{"formula": "tetragonal Al1 Ba1 Ga2 Zn1", "sg": "I-4m2", "case": "+2% uniaxial strain along [001]", "xc": "DFT (r2SCAN)", "atomic volume [Å^3/atom]": 22}
{"formula": "monoclinic Ca3 Ga2 P4", "sg": "C2/c", "xc": "DFT (PBEsol)", "atomic volume [Å^3/atom]": 22}
{"formula": "hexagonal Ga3 Pd1 Sr2", "sg": "P-6m2", "xc": "vdW-DF3-opt1", "atomic volume [Å^3/atom]": 24}
{"formula": "rhombohedral Bi1 O12 Sc6 Y1", "sg": "R-3", "xc": "hybrid DFT (HSE06)", "atomic volume [Å^3/atom]": 13}